Relaxed structures from a DFT study of one O atom on free-standing monolayer h-BN with a four-atom hole (one N and its three neighbours) whose 6 rim atoms are replaced by O

They can include metastable forms, forms that only their symmetry keeps from distorting, and reference structures, such as a clean host or a free molecule. Many lattices were held, and may come from another functional. Learned potentials proposed many of the starting structures, and made any amorphous part.

A sheet (33 B, 29 N and 7 O atoms), relaxed in r2SCAN+rVV10:
69
Lattice="14.9898 0 0 -7.4949 12.9816 0 0 0 14" pbc="T T F"
O -1.22 2.284 6.098
O 1.218 2.284 6.098
N 4.986 -0.001 6.372
N 7.494 0.006 6.364
N 10.001 -0.001 6.369
B 3.705 0.677 6.393
B 6.237 0.724 6.379
B 8.75 0.724 6.378
B 11.282 0.678 6.391
N 3.677 2.135 6.407
N 11.31 2.135 6.406
N 6.228 2.165 6.418
N 8.76 2.165 6.416
B 2.425 2.884 6.439
B 7.494 2.884 6.437
B 12.563 2.884 6.44
N -3.725 10.806 6.413
N -1.244 10.819 6.392
N 1.242 10.819 6.389
N 3.723 10.806 6.409
B -4.969 11.523 6.436
B -2.489 11.538 6.387
B -0.001 11.544 6.377
B 2.486 11.537 6.384
B 4.967 11.523 6.434
O -4.949 12.9 6.435
O 4.947 12.9 6.434
B 4.954 2.865 6.453
B 10.033 2.866 6.452
N 4.978 4.316 6.515
N 7.494 4.328 6.473
N 10.009 4.316 6.516
B 6.238 5.049 6.502
B 8.749 5.049 6.502
N 6.248 6.503 6.52
N 8.739 6.503 6.521
B 4.993 7.214 6.534
B 9.994 7.214 6.536
B 7.494 7.253 6.509
N -4.993 8.66 6.493
N -2.494 8.651 6.479
N -0.001 8.66 6.502
N 2.491 8.651 6.476
N 4.991 8.66 6.49
N 7.494 8.725 6.495
B -3.738 9.369 6.458
B -1.248 9.378 6.454
B 1.245 9.378 6.452
B 3.735 9.369 6.454
B 6.218 9.43 6.482
B 8.769 9.43 6.483
O -6.146 10.813 6.467
O 6.143 10.812 6.465
B 3.731 5.037 6.619
B 11.257 5.037 6.62
N -3.746 6.486 6.598
N 3.743 6.486 6.596
B -2.5 7.215 6.576
B -0.001 7.228 6.633
B 2.498 7.215 6.574
B -0.001 2.555 6.65
N -2.475 4.312 6.729
N 2.472 4.312 6.727
N -1.252 6.51 6.679
N 1.249 6.51 6.678
B -1.271 5.09 6.91
B 1.268 5.09 6.909
N -0.001 4.525 7.292
O -0.001 3.216 7.902

A sheet (33 B, 29 N and 7 O atoms), relaxed in r2SCAN+rVV10:
69
Lattice="14.9898 0 0 -7.4949 12.9816 0 0 0 14" pbc="T T F"
N 1.231 6.491 5.916
B -0.02 7.213 5.939
B 2.483 7.202 5.922
N 2.48 8.643 5.905
N -0.011 8.653 5.866
B -1.252 9.379 5.928
B 1.238 9.374 5.877
N -1.233 10.824 5.9
N 1.251 10.818 5.921
B 0.012 11.549 5.927
N 7.515 0.01 6.017
N 2.479 4.319 6.023
B 3.733 5.033 6.029
B 1.236 5.056 6.006
N 3.731 6.475 5.996
B -2.461 11.551 6.04
N 5.02 0.011 6.061
B 6.265 0.733 6.055
N 3.698 2.143 6.132
O 1.199 2.249 6.149
N 6.247 2.172 6.132
B 2.435 2.876 6.107
B 4.969 2.868 6.112
N 4.983 4.311 6.097
N -0.014 4.354 6.102
N -1.272 6.501 6.075
N -2.497 8.659 6.078
B 3.709 9.354 6.114
B 2.487 11.53 6.116
B 3.758 0.702 6.221
B 8.763 0.723 6.165
B -0.006 2.917 6.178
B 7.507 2.889 6.246
B 6.234 5.03 6.232
B -1.264 5.064 6.164
B -2.517 7.221 6.188
B 4.968 7.19 6.184
N -3.685 10.831 6.236
N 3.711 10.788 6.239
N 2.509 12.97 6.234
N 8.767 2.163 6.28
O -1.208 2.253 6.275
B 12.549 2.881 6.348
N -2.5 4.334 6.313
N 7.497 4.331 6.344
N 6.216 6.469 6.311
N 4.941 8.631 6.275
B -3.708 9.391 6.307
B 11.273 0.656 6.449
N 11.307 2.121 6.417
B 10.034 2.865 6.385
B 11.238 5.06 6.405
N 11.223 6.513 6.408
N 10 4.322 6.459
B 8.743 5.058 6.502
O -4.865 12.95 6.499
B 9.983 7.25 6.632
B 4.91 11.479 6.639
B -4.841 11.592 6.612
N 8.721 6.513 6.703
B 7.413 7.165 6.729
N -4.93 8.711 6.687
O 4.9 12.857 6.695
B 6.062 9.357 6.814
O 6.022 10.728 6.979
N 7.189 8.526 7.162
O -5.903 10.935 7.162
B 9.076 9.577 7.296
O 8.104 9.045 8.134

A sheet (33 B, 29 N and 7 O atoms, net moment 2 μB), relaxed in r2SCAN+rVV10:
69
Lattice="14.9898 0 0 -7.4949 12.9816 0 0 0 14" pbc="T T F"
N 7.494 0.002 6.826
B 3.714 0.672 6.848
B 6.24 0.72 6.836
B 8.747 0.72 6.838
N 6.23 2.161 6.85
B -0.002 2.925 6.841
B 2.438 2.881 6.847
B 12.549 2.881 6.848
N -2.493 4.327 6.83
N 2.49 4.327 6.832
N 4.986 4.316 6.85
N 10.001 4.316 6.849
N -0.001 4.359 6.816
B 3.743 5.045 6.836
B 11.244 5.045 6.834
B -1.253 5.064 6.813
B 1.25 5.064 6.814
N -1.252 6.499 6.796
N 1.249 6.499 6.798
N 3.748 6.49 6.825
N 8.737 6.504 6.85
N 11.239 6.49 6.822
B -2.501 7.211 6.804
B -0.001 7.216 6.79
B 2.498 7.211 6.807
B 4.997 7.216 6.838
B 9.99 7.216 6.835
N -2.493 8.649 6.798
N 2.491 8.649 6.802
N -4.994 8.66 6.833
N -0.001 8.654 6.784
N 4.991 8.66 6.838
B -3.737 9.366 6.816
B -1.247 9.373 6.791
B 1.245 9.374 6.794
B 3.734 9.366 6.82
B 8.769 9.428 6.85
N -3.721 10.802 6.819
N -1.243 10.815 6.8
N 1.24 10.815 6.802
N 3.718 10.802 6.825
B -4.963 11.519 6.843
B -2.485 11.533 6.816
B -0.001 11.54 6.808
B 2.483 11.533 6.821
N -2.503 12.975 6.833
N 2.5 12.975 6.837
B 11.274 0.672 6.853
N 3.685 2.128 6.853
N 11.302 2.128 6.854
N 8.757 2.162 6.85
O -1.205 2.261 6.854
O 1.202 2.261 6.853
B 4.959 2.864 6.851
B 7.494 2.882 6.852
B 10.028 2.864 6.852
N 7.494 4.327 6.857
B 6.242 5.049 6.853
B 8.745 5.05 6.852
N 6.25 6.504 6.851
B 7.494 7.254 6.853
N 7.494 8.725 6.856
B 6.218 9.428 6.854
O -6.14 10.809 6.856
O 6.137 10.809 6.863
B 4.96 11.519 6.85
O -4.936 12.893 6.854
O 4.934 12.893 6.862
O 0.005 0.005 7.216

A sheet (33 B, 29 N and 7 O atoms), relaxed in r2SCAN+rVV10:
69
Lattice="14.9898 0 0 -7.4949 12.9816 0 0 0 14" pbc="T T F"
B 8.739 0.716 6.229
B 11.261 0.661 6.211
N 11.272 2.126 6.25
N 8.745 2.159 6.237
B 7.496 7.26 6.247
N 2.491 8.646 6.248
N 4.995 8.666 6.221
N 7.496 8.731 6.229
B 3.734 9.365 6.22
B 6.22 9.436 6.207
B 8.772 9.434 6.246
O -6.142 10.815 6.243
N 1.237 10.809 6.23
N 3.717 10.802 6.201
O 6.14 10.819 6.178
B -0.004 11.534 6.243
B 2.478 11.527 6.211
B 4.959 11.519 6.184
O 4.926 12.896 6.174
N -0.005 12.979 6.241
N 2.492 12.971 6.211
B 3.715 0.675 6.308
B 6.237 0.718 6.262
N 6.233 2.161 6.267
B 4.967 2.867 6.311
B 7.487 2.884 6.253
B 10.002 2.867 6.255
N 4.994 4.32 6.307
N 7.495 4.33 6.256
N 9.999 4.316 6.283
B 11.245 5.042 6.345
B 3.751 5.051 6.349
B 6.245 5.055 6.269
B 8.743 5.054 6.266
N 3.754 6.495 6.294
N 6.254 6.509 6.252
N 8.74 6.507 6.266
N 11.242 6.484 6.331
B -2.493 7.199 6.337
B 2.5 7.208 6.3
B 5 7.222 6.253
B 9.994 7.216 6.288
N -2.49 8.639 6.294
N -0.001 8.645 6.293
N -4.992 8.66 6.272
B -3.734 9.363 6.278
B -1.246 9.366 6.281
B 1.243 9.366 6.255
N -3.721 10.8 6.27
N -1.244 10.809 6.259
B -4.963 11.524 6.262
B -2.485 11.53 6.266
O -4.939 12.9 6.272
N -2.503 12.973 6.274
N 3.704 2.13 6.366
O 13.722 2.155 6.356
B 12.474 2.888 6.359
N -2.491 4.313 6.422
N -1.246 6.48 6.394
N 1.254 6.494 6.372
B 0.003 7.205 6.358
B 2.474 2.89 6.522
N 2.508 4.337 6.462
B -1.23 5.044 6.507
B 1.257 5.06 6.502
N 0.018 4.359 6.666
O 1.283 2.267 6.761
B 0.085 2.925 6.945
O -0.886 2.307 7.826

A sheet (33 B, 29 N and 7 O atoms, net moment 2 μB), relaxed in r2SCAN+rVV10:
69
Lattice="14.9898 0 0 -7.4949 12.9816 0 0 0 14" pbc="T T F"
O -0.001 -0.001 7.02
N 7.494 0.002 7.005
B 3.714 0.672 6.992
B 6.24 0.72 7
B 8.747 0.72 7.009
B 11.273 0.672 7.013
N 3.685 2.128 6.994
N 11.302 2.128 7.011
N 6.23 2.162 6.999
N 8.757 2.162 7.007
O -1.205 2.262 7.01
O 1.202 2.262 7.004
B -0.002 2.926 7.004
B 2.439 2.881 6.998
B 4.959 2.864 6.996
B 7.493 2.882 7.002
B 10.028 2.864 7.007
B 12.549 2.881 7.008
N -2.493 4.328 7
N 2.49 4.328 6.993
N 4.987 4.316 6.995
N 7.494 4.327 6.999
N 10.001 4.316 7.002
N -0.001 4.36 6.994
B 3.743 5.045 6.993
B 6.242 5.049 6.996
B 8.745 5.05 6.998
B 11.244 5.045 6.998
B -1.253 5.064 6.994
B 1.25 5.064 6.992
N -1.252 6.499 6.991
N 1.249 6.499 6.991
N 3.748 6.49 6.994
N 6.25 6.504 6.995
N 8.737 6.504 6.994
N 11.239 6.49 6.993
B -2.501 7.211 6.99
B -0.001 7.216 6.991
B 2.498 7.211 6.995
B 4.997 7.216 6.996
B 9.99 7.216 6.992
B 7.494 7.254 6.995
N -2.493 8.649 6.989
N 2.49 8.649 6.999
N -4.994 8.66 6.988
N -0.001 8.654 6.993
N 4.991 8.66 7
N 7.494 8.725 6.994
B -3.736 9.366 6.988
B -1.247 9.374 6.992
B 1.245 9.374 6.999
B 3.734 9.366 7.003
B 6.218 9.428 7
B 8.769 9.428 6.987
O -6.139 10.808 6.98
N -3.72 10.801 6.988
N -1.243 10.815 6.996
N 1.24 10.815 7.006
N 3.718 10.802 7.01
O 6.137 10.808 7.005
B -4.963 11.519 6.984
B -2.485 11.533 6.993
B -0.001 11.541 7.002
B 2.482 11.533 7.011
B 4.96 11.519 7.009
O -4.936 12.893 6.983
O 4.933 12.893 7.011
N -2.503 12.975 6.995
N 2.5 12.976 7.014

A sheet (33 B, 29 N and 7 O atoms, net moment 2 μB), relaxed in r2SCAN+rVV10:
69
Lattice="14.9898 0 0 -7.4949 12.9816 0 0 0 14" pbc="T T F"
O -6.142 10.803 5.939
N -3.719 10.792 5.947
N -1.238 10.801 5.944
N 1.245 10.801 5.944
N 3.726 10.792 5.947
O 6.148 10.803 5.942
B -4.964 11.513 5.942
B -2.482 11.521 5.946
B 0.004 11.527 5.945
B 2.489 11.522 5.946
B 4.971 11.513 5.945
O -4.937 12.886 5.944
O 4.944 12.885 5.949
B 3.716 0.66 5.978
B 6.244 0.707 5.962
B 8.753 0.707 5.961
B 11.281 0.661 5.976
N 3.695 2.116 6.03
N 6.236 2.149 5.977
N 8.761 2.149 5.976
N 11.303 2.116 6.024
B 4.965 2.851 6.007
B 7.499 2.87 5.98
B 10.033 2.851 6.006
N 4.993 4.304 6.02
N 7.499 4.316 5.988
N 10.004 4.304 6.021
B 6.248 5.038 5.997
B 8.75 5.038 5.999
N -1.25 6.486 6.049
N 1.257 6.485 6.044
N 3.754 6.478 6.016
N 6.255 6.494 5.989
N 8.742 6.494 5.991
N 11.243 6.478 6.023
B -2.501 7.202 6.012
B 0.004 7.203 6.024
B 2.508 7.201 6.006
B 5.004 7.207 5.988
B 7.499 7.245 5.979
B 9.993 7.207 5.992
N -2.49 8.638 5.971
N 0.003 8.638 5.976
N 2.497 8.637 5.968
N -4.991 8.651 5.968
N 4.998 8.65 5.965
N 7.498 8.716 5.962
B -3.734 9.357 5.961
B -1.244 9.361 5.962
B 1.251 9.361 5.961
B 3.741 9.357 5.958
B 6.224 9.423 5.955
B 8.772 9.423 5.955
N -2.499 12.963 5.956
N 0.004 12.97 5.951
N 2.506 12.963 5.955
B 12.559 2.851 6.143
N -2.49 4.315 6.138
N 2.498 4.315 6.132
B 3.75 5.031 6.054
B 11.247 5.031 6.059
B -1.265 5.058 6.144
B 1.271 5.057 6.14
B 2.441 2.854 6.152
N 0.003 4.351 6.207
O -1.23 2.222 6.262
O 1.239 2.22 6.287
B -0.003 2.872 6.588
O 0.047 3.119 8.061

A sheet (33 B, 29 N and 7 O atoms, net moment 2 μB), relaxed in r2SCAN+rVV10:
69
Lattice="14.9898 0 0 -7.4949 12.9816 0 0 0 14" pbc="T T F"
N 7.485 0.002 5.995
B 3.705 0.673 5.968
B 6.232 0.72 5.983
B 8.74 0.719 5.986
B 11.27 0.67 5.971
N 3.677 2.128 5.957
N 11.295 2.127 5.968
N 6.222 2.161 5.968
N 8.749 2.161 5.973
O -1.213 2.252 5.965
O 1.193 2.253 5.961
B -0.014 2.92 5.976
B 2.432 2.879 5.972
B 4.951 2.863 5.964
B 7.486 2.882 5.968
B 10.021 2.863 5.971
B 12.542 2.878 5.973
N 2.481 4.325 5.988
N 4.978 4.316 5.968
N 7.485 4.327 5.964
N 9.993 4.315 5.973
N 12.489 4.325 5.986
N -0.01 4.355 5.998
B 3.735 5.044 5.983
B 6.234 5.05 5.966
B 8.737 5.049 5.969
B 11.236 5.044 5.984
B -1.261 5.061 6.001
B 1.241 5.061 6.003
N -1.26 6.497 6.015
N 1.241 6.497 6.018
N 3.74 6.489 5.993
N 6.241 6.504 5.969
N 8.729 6.504 5.97
N 11.231 6.489 5.992
B -2.509 7.21 6.008
B -0.01 7.215 6.022
B 2.49 7.211 6.011
B 4.989 7.217 5.982
B 9.982 7.217 5.981
B 7.485 7.255 5.967
N -2.502 8.649 6.012
N 2.483 8.649 6.016
N -0.01 8.654 6.028
N 4.984 8.661 5.984
N 7.485 8.726 5.963
N 9.986 8.661 5.98
B -3.746 9.366 5.995
B -1.256 9.373 6.02
B 1.237 9.373 6.023
B 3.727 9.367 6
B 6.211 9.432 5.967
B 8.759 9.43 5.965
O -6.154 10.812 5.955
N -3.732 10.803 5.99
N -1.252 10.815 6.015
N 1.233 10.815 6.017
N 3.713 10.803 5.997
O 6.136 10.813 5.955
B -4.977 11.518 5.968
B -2.495 11.533 5.998
B -0.009 11.54 6.011
B 2.477 11.533 6.002
B 4.958 11.522 5.97
O -4.951 12.895 5.953
O 4.933 12.896 5.958
N -2.513 12.975 5.984
N 2.494 12.975 5.988
O 1.406 0.846 8.047
